Simulation summary

Q: What does LDA give for RuIrCo2 (No. 12) (+1.6% uniaxial strain along [010], other dimensions held)?
A: The net magnetization is 0.68 μ_B/atom.